[r2SCAN+rVV10] AlRb2OHF5 (No. 3): V/N = 15 Å3/atom